First-principles data

crystal & space group & theory & result \\
\hline
Ni$_5$As$_4$ & C2/m, monoclinic & r²SCAN & enthalpy of formation -0.21 eV atom⁻¹ \\
CuCa$_2$TeO$_6$ & P2$_1$/c, monoclinic & HSE & highest Cu on-site moment magnitude within atom-centered spheres 0.77 μ_B \\
Ba$_4$Te$_3$S & P2/c, monoclinic & r²SCAN+rVV10 & per-atom electron population of the occupied Ba(5p) states 6.0; occupied Ba 5p band center relative to the valence band maximum -12.47 eV; per-atom electron population of the occupied Te(5s) states 1.9; occupied Te 5s band center relative to the valence band maximum -9.26 eV; per-atom electron population of the occupied Te(5p) states 5.4; occupied Te 5p band center relative to the valence band maximum -0.95 eV \\
MgS & P6$_3$mc, hexagonal & r²SCAN & per-atom electron population of the occupied S(3p) states 5.5; occupied S 3p band center relative to the valence band maximum -1.29 eV \\
Mn7GaN2 & P4/mmm & r²SCAN & imaginary part of the interband dielectric function at 0.5 eV 36; imaginary part of the interband dielectric function at 0.75 eV 28; imaginary part of the interband dielectric function at 1 eV 28; imaginary part of the interband dielectric function at 1.25 eV 20; imaginary part of the interband dielectric function at 1.5 eV 18; imaginary part of the interband dielectric function at 2 eV 17 \\
Ga$_2$Ni$_6$Sc$_3$ & Im$\bar{3}$m, cubic & r²SCAN & avg. Bader charge (Sc) 1.39 e; avg. Bader charge (Ni) -0.57 e; avg. Bader charge (Ga) -0.37 e \\
CaPdCuSi2 & I-4m2 & r²SCAN & zz component of the Si electric-field-gradient tensor in its principal axis system 0.97 ×10²¹ V/m²; Si quadrupolar asymmetry parameter η$_Q$ 0.18 \\
MnHfAs & Pnma, orthorhombic & r²SCAN & Fermi-level density of states 0.56 per eV per atom \\
NbMnS$_4$ & C2/m, monoclinic & r²SCAN+rVV10 & unscreened Drude plasma energy 2.49 eV; minimum unscreened plasma energy over polarizations 1.08 eV; lowest bulk plasmon energy 7.25 eV; absorptance averaged over the solar spectrum in the opaque limit 62 %; daylight transmittance of a 10 nm film 37 %; hyperbolic window width 0.34 eV \\
CuSeO$_4$·H$_2$O & P$\bar{1}$, triclinic & r²SCAN+U & ΔE$_{hull}$ 0.0 meV/atom; ρ 3.88 g cm⁻³ \\
Ni$_2$Co$_3$ & R$\bar{3}$m, rhombohedral & r²SCAN & avg. Bader charge (Co) 0.06 e; avg. Bader charge (Ni) -0.09 e \\
GaZn$_3$Mg$_4$ & R$\bar{3}$m, rhombohedral & r²SCAN & ε′(633 nm) -26; imaginary dielectric function ε$_2$(633 nm) 7.7 \\
IrTiYO$_6$ & C2/c, monoclinic & r²SCAN & shear modulus of elasticity 63.9 GPa; elastic modulus 170 GPa; Poisson's ratio 0.33; ρ 6.39 g cm⁻³; K 162 GPa; universal anisotropy 0.76 \\
Mg$_{17}$Ba$_2$ & R$\bar{3}$m, rhombohedral & r²SCAN & d$_{NN}$(Mg–Mg) 3.03 Å; minimum barium–magnesium bond distance d$_{min}$ 3.74 Å \\
Fe$_3$CrSn$_2$P$_6$O$_{24}$ & R3, rhombohedral & HSE & highest Fe on-site moment magnitude within atom-centered spheres 4.03 μ_B; highest Cr on-site moment magnitude within atom-centered spheres 2.38 μ_B; highest O on-site moment magnitude within atom-centered spheres 0.10 μ_B \\
AgP$_{15}$ & P$\bar{1}$, triclinic & r²SCAN+rVV10 & valence-band hole effective mass at an angle of 44° to the reciprocal axis a* 0.45 m_e; hole mass 40° off the (010) normal 0.79 m_e; effective mass of holes at 44° to the a-axis 7.5 m_e \\